First-principles data

BaNiCu2 (space group R-3m), (11-20) surface, film thickness 4.2 Å
functional: BLYP
workfunction: 2.4 eV